crystal	space group	method	result
Ba2Co2O5	Cc	DFT-r2SCAN	maximum local magnetic moment 2.64 Bohr magnetons; μ_0M_s 0.00 T; min(E_non-FM) − E_FM -218 meV per magnetic atom
Ba2CaUO6	R-3	DFT-r2SCAN	computed E_g 2.46 eV